Calculated properties

When a 2D sheet of gallium(II) sulfide (2L, parallel orientation, S eclipsing S) is calculated with LDA+SOC, the electron affinity is 4.1 eV.